First-principles data

* SiO$_{2}$/Si(001), added O atom (bonded to 2 Si at 1.64 to 1.65 Å with an angle of 136°; 0.7 Å into the Si from the interface) at a Si dangling bond (backed by three Si, a model of the Pb1 centre) with added O (charge 0; spin moment 1 μB; 0.6 Å into the Si from the interface) in a stack: PBEsol ΔSCF on HSE06 geometries (remark: atoms' shifts narrowly missed their lab check; one small model of the interface; the defect has rebonded away from its first site; includes this model's interface dipole) O 1s ΔBE (initial-state part, ref. mean BE inside a-SiO$_{2}$ without the defect) 0.03 eV, core-hole relaxation contribution to the O 1s chemical shift vs. the defect-free a-SiO$_{2}$ interior average -1.61 eV
* C-type Y$_{2}$O$_{3}$, complex formed by aluminum substituting for yttrium and an oxygen interstitial, charge +2, on the Y site with 6 O at 2.25 to 2.33 Å, atom: O with 2 O at 1.46 to 1.47 Å and 1 Al at 1.93 Å, part of the defect: r2SCAN ΔSCF (remark: such values missed their lab check) initial-state component of the oxygen 1s XPS chemical shift, referenced to the defect-free host 6.76 eV
* Cl:Si$_{0.5}$Ge$_{0.5}$(100)-(2×1) with both atoms of every dimer singly Cl-terminated, O atom (bonded to O, and to Si of the surface; O-O 1.51 Å, O-surface Si 1.76 Å) of intact adsorbed O2, surface coverage 0.82 nm⁻²: r2SCAN ΔSCF on r2SCAN+rVV10 geometries (remark: not checked against measurements; one random arrangement of the alloy; at best metastable, as a reacted form is lower; a bond of the surface opens) O 1s binding-energy shift excluding final-state relaxation, relative to O coordinated to 2 H in gaseous H$_{2}$O 2.49 eV